DFT results

Crystal	System	Method	Remark	Result
m-hafnium oxide	Ba_Hf-Nb_Hf pair, charge -1, atom: O with 1 Nb at 1.87 Å, 1 Hf at 2.13 Å and 1 Ba at 2.59 Å, 1.9 Å from the defect	PBEsol ΔSCF on r²SCAN geometries	such values missed their lab check	core-level O 1s binding-energy shift (relative to the same site in the perfect crystal) -0.08 eV; core-level O 1s binding-energy shift (relative to the mean over O's sites in the perfect crystal) -0.32 eV
amorphous oxide of In and Ga in the atomic ratio 1:2	O atom (of a hydroxyl; neighbours Ga at 1.93 Å (which has 4 O), In at 2.28 Å (7 O); H at 1.003 Å; 1.0 Å from the defect) at interstitial H (charge -1; as a hydroxyl; nearest metals Ga at 2.4 Å, In at 2.6 Å, Ga at 2.7 Å, Ga at 2.8 Å and Ga at 3.1 Å)	HSE06 ΔSCF on r²SCAN geometries	a learned potential made the glass; metals trap two of the electrons, and in HSE06 such forms are almost never as stable as charge +1; includes a lasting rearrangement of the glass; without the cell's charged background, about 0.2 eV higher per unit of positive charge	core-level O 1s binding-energy shift (relative to its element's mean in the defect-free film) 0.81 eV